Calculated properties

Compound & Symmetry & Functional & Result \\
\hline
Co1 Pd1 S2 & C2, #5 & r2SCAN & mass per unit volume 5.27 g/cc; cohesive energy of the solid 4.12 eV/atom; density of states at the Fermi level 0.175 per eV per atom \\
Na9Li4Fe3Zr3Ti5O27 & P1 & r2SCAN & mass per unit volume 3.98 g/cc; E$_{hull}$ (compound itself excluded from the hull) 62 meV per atom; cohesive energy of the solid 5.53 eV/atom \\